First-principles data

compound  space group  case  method  remark  height of the highest saddle point above the substitutional configuration of the diffusing atom [eV]
W  Pm3̄n  diffusion of interstitial Li  r2SCAN  this method missed its lab check  3.57
Hf  P6₃/mmc  diffusion of interstitial Ag  r2SCAN  this method missed its lab check  3.26